Calculated properties

ZnTe₅ [Pmna] / DFT-PBEsol (remark: doubtful) / density of states within about 0.4 eV of the Fermi level: 0.523 states/eV per atom
Sn₂CuAg₅ [Pm], +1% uniaxial strain along [010] / DFT-r2SCAN / density of states within about 0.4 eV of the Fermi level: 0.259 states/eV per atom / energy relative to the unstrained cell: 0.557 meV/atom / uniaxial stress, positive in tension: 0.714 GPa
TiZrH₂ [Pm], -0.75% biaxial strain in the (001) plane / DFT-PBE / density of states within about 0.4 eV of the Fermi level: 0.634 states/eV per atom / energy relative to the unstrained cell: 0.940 meV/atom / mean in-plane stress, positive in tension: -1.528 GPa
NbTaHfN₃ [P2₁/m], -2.4% uniaxial strain along [100] / DFT-PBEsol / density of states within about 0.4 eV of the Fermi level: 0.310 states/eV per atom / energy relative to the unstrained cell: 6.554 meV/atom / uniaxial stress, positive in tension: -7.919 GPa
IrMn [P4/mmm], -2.4% biaxial strain in the (001) plane / DFT (LDA) / density of states within about 0.4 eV of the Fermi level: 1.077 states/eV per atom / largest spin moment on one atom: 1.093 μB / energy relative to the unstrained cell: 26.77 meV/atom / mean in-plane stress, positive in tension: -15.10 GPa
B2NP [P3m1] / r2SCAN+D3(BJ) / density of states within about 0.4 eV of the Fermi level: 0.210 states/eV per atom
Hf2Zr5CN6 [Cm] / DFT-PBEsol / density of states within about 0.4 eV of the Fermi level: 0.293 states/eV per atom
SbB₇N₈ [Amm2] / DFT-PBE (remark: doubtful) / density of states within about 0.4 eV of the Fermi level: 0.163 states/eV per atom
Sc3B5N8 [P3m1], on the lattice of Al3B5N8 / r2SCAN+SOC / density of states within about 0.4 eV of the Fermi level: 0.261 states/eV per atom
HfVSSe₃ [P3m1], spins ferromagnetic / PBE+D3(BJ) / density of states within about 0.4 eV of the Fermi level: 0.418 states/eV per atom / spin polarisation near the Fermi level: 56.55 % / largest spin moment on one atom: 1.166 μB
Mo₂WNbSe₈ [Imm2], +1.5% biaxial strain in the (010) plane / PBE+D3(BJ) (remark: doubtful) / density of states within about 0.4 eV of the Fermi level: 0.255 states/eV per atom
Mo₂WNbS₈ [P3m1] / DFT-r2SCAN (remark: doubtful) / density of states within about 0.4 eV of the Fermi level: 0.181 states/eV per atom